Calculated properties

| Formula | Symmetry | Theory | Lightness in the CIE L*a*b* color space | Redness (a*) | b* value | CIELAB chroma C* |
|---|---|---|---|---|---|---|
| Ba2CuAg | Amm2 | r2SCAN | 77 | -1 | 13 | 13 |
| V5Mn4Rh | P4/mmm | r2SCAN | 76 | 3 | 1 | 3 |
| Zr3Rh4P4 | Immm | r2SCAN | 76 | 1 | 1 | 1 |
| AuCu3-type YIn3 | Pm-3m | r2SCAN | 88 | 0.00 | 3 | 3 |
| La2AuO2 | I4/mmm | r2SCAN | 46 | 3 | -8 | 9 |
| Pt5Ge2 | P4/mmm | r2SCAN | 85 | 0.00 | 1 | 1 |
| Hf2ZrZn | P4mm | r2SCAN | 81 | -3 | 14 | 14 |
| ScZnAlSn | Pmmm | r2SCAN | 84 | -2 | 0.00 | 2 |
| CrMn2Rh | P4/mmm | r2SCAN | 74 | 1 | -1 | 1 |
| Pd3AuB | C2/m | r2SCAN | 80 | 1 | 8 | 8 |
| Sc2PdS | Cmcm | r2SCAN | 69 | 12 | 2 | 13 |
| YbPtGe | Pnma | r2SCAN | 73 | -3 | 5 | 6 |
| Hf2Zn3Ga | Pmm2 | r2SCAN | 75 | 0.00 | 5 | 5 |
| RuOF | P41212 | r2SCAN | 63 | -3 | -2 | 4 |
| Ca3AgGe3 | Cmcm | r2SCAN | 74 | 1 | -2 | 2 |
| Ba2RhGa | R3m | r2SCAN+rVV10 | 76 | -8 | 6 | 10 |
| PdCu2Au3In3 | P-62m | r2SCAN | 84 | 10 | 3 | 10 |
| La2RhAu3Ga4 | P-4m2 | r2SCAN | 79 | -1 | 6 | 6 |
| Sr2CaLaS4 | P2/m | r2SCAN+rVV10 | 32 | -1 | -12 | 12 |
| K2Zn3ScF12 | R-3m | r2SCAN | 20 | -1 | 10 | 10 |
| AgSnTeSe | R-3m | r2SCAN+rVV10 | 70 | -6 | 3 | 7 |
| Mg3Ag3Ga8 | Immm | r2SCAN | 88 | -1 | 0.00 | 1 |
| Y4ScS5 | I4/mmm | r2SCAN | 88 | -4 | 31 | 31 |
| RhPt6Cu | P4/mmm | r2SCAN | 89 | 0.00 | 3 | 3 |
| In3(BF4)2 | R-3m | r2SCAN | 52 | -2 | -11 | 11 |
| TbIrGe2 | Immm | r2SCAN | 71 | 1 | 0.00 | 1 |
| CaAs2 | Cmcm | r2SCAN | 79 | 0.00 | 15 | 15 |
| PdPt9Sb2 | P4/mmm | r2SCAN | 82 | 1 | -1 | 1 |
| Nb3VMn2 | P4/mmm | r2SCAN | 81 | 0.00 | 1 | 1 |
| CuAsSe | Pnma | r2SCAN | 69 | 0.00 | 2 | 2 |
| ScZrZnGa | F-43m | r2SCAN | 78 | 5 | 3 | 6 |
| Ru2GaGe | P4/mmm | r2SCAN | 72 | -3 | -9 | 10 |